Ca6Mg5Al (space group C2/m), Zn replacing Mg (site 1 of 3), 1 in 10 by HSE06 → D(E) averaged from about 0.4 eV below to about 0.4 eV above EF 0.573 states/eV per atom
Ga5Ge (space group Cmmm), (010) facet, 17.9 Å film by HISS (remark: doubtful: it includes the strain energy of another functional's geometry) → surface energy γ 0.61 J/m^2
ZnSbTe2Cl (space group C2/m) by HSE06 → mean interatomic distance between zinc and its 6 nearest neighbouring atoms 2.755 angstrom
KNaZnSe2 (space group C2/c), (001) facet, 8.1 Å film by LDA (remark: doubtful: it includes the strain energy of another functional's geometry) → surface energy γ 0.45 J/m^2
RhAg8 (space group I4/mmm) by PBEsol → min. optical phonon freq. at Γ (imag. as negative) 98.64 cm⁻¹
BaRh2Zn2 (space group I4/mmm), Sr replacing Ba, 1 in 5 by r²SCAN+SOC (remark: doubtful: it includes the strain energy of another functional's geometry) → ΔE_sub -0.22 eV
B8N3P4As (space group Pmm2), Zn replacing B (site 1 of 6), 12.5% Zn by LDA → computed energy gap between occupied and unoccupied states 0.000 eV
La2Pt3NiIn2 (space group P3m1), neutral In-on-Ni antisite, 32-atom cell by HSE12s → D(E) averaged from about 0.4 eV below to about 0.4 eV above EF 0.452 states/eV per atom